First-principles data

a shorted capacitor of polar (Pca21) HfO2 (001) between Ti-ended TiN(111) electrodes, 8 cation planes thick, rock-salt TiN strained to fit the film, abrupt single-domain model, polarization counted from cubic fluorite, with 1/2 O removed for each outermost cation at its top interface, polarized toward the top interface, planes counted from the interface that the polarization points away from; r2SCAN+rVV10 (remark: not checked against measurements); density of states at the Fermi level in cation plane 7: 0.11 per eV per cation; density of states at the Fermi level in cation plane 8: 0.49 per eV per cation